A sheet of Ga3Se2S was studied in LDA, where its ΔEf equals -0.60 eV/atom.
Within HSE06@PBE, a (11-20)-oriented surface of trigonal ordered ZnS0.5Se0.5 in P3m1 (thickness t = 5.8 Å) is found to have a calculated energy band gap of 3.61 eV.
The (110) surface of CrMnTe2 in P4/mmm (11.5 Å film) was studied in PET-OMat-S (machine-learned potential), where its surface energy per unit area equals 0.26 J/m2.
AlB2-type YB2 was studied in r²SCAN, where its electronic density of states near the Fermi level (within about 0.4 eV) equals 0.294 states/eV per atom.
A (100)-oriented surface of tetragonal Bi1 Cu1 O1 Te1 in P4/nmm (thickness t = 8.1 Å) was studied in LDA, where its valence band maximum below the vacuum level equals 4.14 eV.
A (11-20)-oriented surface of trigonal Al1 Ga2 Sb3 in P3m1 (thickness t = 8.8 Å) was studied in HSE06@PBE, where its calculated energy band gap equals 1.25 eV.
Within LDA, hexagonal ordered Sn0.5Ge0.5 in P63mc (remark: doubtful: it includes the strain energy of another functional's geometry) is found to have a ΔEf of 0.05 eV/atom.
Al4AsSb3 in Amm2 was studied in LDA, where its volume equals 26.8 Å3/atom.
A (10-10)-oriented surface of 4H-ZnS (thickness t = 16.7 Å) was studied in PBEsol+D3 (remark: doubtful: it includes the strain energy of another functional's geometry), where its surface energy per unit area equals 0.90 J/m2.
monoclinic Al4 N6 Sc1 Y1 in Cm was studied in PBE, where its calculated energy band gap equals 1.40 eV.
Within r2SCAN0, a (11-20)-oriented surface of rhombohedral In1 P2 Tl1 in R3m (thickness t = 10.7 Å) is found to have a valence band maximum below the vacuum level of 5.87 eV.
Within PBEsol, C substituting for As (site 8 of 8) in Sc3B5As8 in Pm (1 in 16) is found to have a unit-cell parameter a of 5.639 Å, a cell parameter along the b axis of 3.327 Å, a unit-cell parameter c of 13.92 Å, an avg. dopant–NN distance (2 neighbors) of 1.573 Å and a lattice volume change on a per-atom basis of -1.586 %.
A (11-20)-oriented surface of hexagonal S1 Ti1 in P-6m2 (thickness t = 6.4 Å) was studied in PET-OMAD-S (machine-learned potential), where its surface energy per unit area equals 1.78 J/m2.
A (110) film of MgO (about 10 Å thick, with Ni for the outermost Mg) was studied in PBEsol, where its mean nearest-neighbor separation equals 2.035 Å, its vertical distance between the top and bottom atoms equals 8.797 Å and its nearest-neighbor distance between a substituted site and the rest of the film equals 1.986 Å.
rhombohedral Cr1 Ge2 Te6 W1 in R3 was studied in LDA (remark: doubtful: it includes the strain energy of another functional's geometry), where its ΔEf equals 0.12 eV/atom.
Manganese incorporated on the zinc sublattice (Mn_Zn) in orthorhombic Mg1 O3 Zn2 in Imm2 (1 in every 10 substituted) was studied in PBE, where its unit-cell parameter a equals 3.282 Å, its cell parameter along the b axis equals 9.815 Å, its unit-cell parameter c equals 4.608 Å, its avg. dopant–NN distance (4 neighbors) equals 2.049 Å and its lattice volume change on a per-atom basis equals 0.518 %.